formula & space group & system & method & result \\
\hline
Mn$_{2}$Au$_{3}$Al & P4mm, no. 99 & - & MACE-MPA-0 (machine-learned potential) & heat of formation -0.15 eV/atom \\
Sc$_{2}$SbSe & C2/m, no. 12 & - & r²SCAN & Debye temperature derived from elastic moduli 345.8 K \\
Ti$_{3}$Ni & P4/mmm, no. 123 & - & LDA & DOS within ~0.4 eV of E$_{F}$ 1.194 states/eV per atom \\
CaZnSi & P63/mmc & Sn substituting for Si, 12.5% Sn & r²SCAN & DOS within ~0.4 eV of E$_{F}$ 0.253 states/eV per atom \\